Calculated properties

CoNiSi2 (Pmc21), +3% biaxial strain in the (010) plane, other dimensions held by PET-OMAD-S (machine-learned potential) → elastic strain energy 26.72 meV/atom, avg. in-plane stress (+ = tension) 11.41 GPa
GeSi13 (R3m), -3% uniaxial strain along [1-100] by MACE-MPA-0 (machine-learned potential) → elastic strain energy 7.446 meV/atom, longitudinal stress in uniaxial tension (+) or compression (−) -3.844 GPa
AsGaInP (R3m), +1.5% uniaxial strain along [11-20], other dimensions held by GGA-PBE → elastic strain energy 1.800 meV/atom, longitudinal stress in uniaxial tension (+) or compression (−) 1.595 GPa
ReO3-type aluminium fluoride, -3% biaxial strain in the (001) plane, other dimensions held by PET-MAD-S 1.6 (machine-learned potential) → elastic strain energy 25.28 meV/atom, avg. in-plane stress (+ = tension) -12.60 GPa
GeSi (Amm2), +2.4% biaxial strain in the (100) plane by GGA-PBE (remark: doubtful) → elastic strain energy 13.27 meV/atom
GeO7SiY2 (Cm), -1% biaxial strain in the (010) plane by GGA-PBE → elastic strain energy 1.858 meV/atom, avg. in-plane stress (+ = tension) -2.004 GPa
aluminum arsenide (AlAs), -3% biaxial strain in the (001) plane, other dimensions held by GFN1-xTB (tight binding) → elastic strain energy 20.04 meV/atom, avg. in-plane stress (+ = tension) -5.275 GPa
CdMg4O6Zn (Pm), -1% biaxial strain in the (001) plane by GGA-PBEsol → elastic strain energy 2.122 meV/atom, avg. in-plane stress (+ = tension) -3.469 GPa
orthorhombic MgGeN2 (Pna21), +1.5% biaxial strain in the (001) plane, other dimensions held by GGA-PBEsol (remark: doubtful) → elastic strain energy 5.993 meV/atom
Bi5Sb3 (R3m), +0.8% uniaxial strain along [11-20] by PET-OMAD-S (machine-learned potential) → elastic strain energy 0.283 meV/atom, longitudinal stress in uniaxial tension (+) or compression (−) 0.367 GPa
In2TlGaTe4 (I222), -3.6% biaxial strain in the (100) plane by GGA-PBEsol → elastic strain energy 13.38 meV/atom, avg. in-plane stress (+ = tension) -1.789 GPa
Au2AgIn (Pmm2), +2.4% shear strain between [001] and [100] by PET-OMat-S (machine-learned potential) → elastic strain energy 0.937 meV/atom, tangential stress 0.651 GPa
Al4As2PSb (Pmm2), +1.6% uniaxial strain along [100] by PBE+D4 → elastic strain energy 1.939 meV/atom, longitudinal stress in uniaxial tension (+) or compression (−) 1.622 GPa
CdZn2O3 (P63mc), +0.8% uniaxial strain along [0001] by PET-OMAD-S (machine-learned potential) → elastic strain energy 0.336 meV/atom, longitudinal stress in uniaxial tension (+) or compression (−) 1.068 GPa
C2Co3Fe3Zn2 (P4mm), -1% biaxial strain in the (001) plane by SevenNet-l3i5 (machine-learned potential) → elastic strain energy 2.052 meV/atom, avg. in-plane stress (+ = tension) -3.138 GPa
Ge2N4Si (P2_1/m), -2.4% biaxial strain in the (010) plane by SevenNet-l3i5+D3(BJ) (machine-learned potential) → elastic strain energy 17.93 meV/atom, avg. in-plane stress (+ = tension) -10.36 GPa